reaction Si2Cl6* → 2 SiCl3* on Si-terminated tetragonal MoSi2(112) precovered with 3.2 N(CH3)2 per nm², supercell area of 1.24 nm² by RPBE//rev-vdW-DF2 (remark: DFT didn't follow the whole path; further bonds break past the saddle) -> energy of the transition state relative to the gas-phase reactant 4.19 eV